| formula | space group | method | result |
|---|---|---|---|
| orthorhombic La2Sn | Pnma | r2SCAN meta-GGA | formation energy -0.74 eV per atom |
| TlAg2SrCl8 | P2/m | r2SCAN+rVV10 | energy above hull 58 meV/atom; cohesive energy 3.02 eV/atom; density 4.12 g/cm³; formation energy with spin-orbit coupling -1.246 eV/atom |
| MgMnNiRh | F-43m | r2SCAN meta-GGA | colour CIELAB (L*) 78; colour CIELAB (a*) 0.00; colour CIELAB (b*) 9; colour CIELAB (C*) 9 |
| tetragonal LaPt2Ag2 | I4/mmm | r2SCAN meta-GGA | nearest neighbours (Pt–Pt) 2.62 Å; nearest neighbours (Pt–Ag) 2.79 Å; nearest neighbours (La–Pt) 3.12 Å |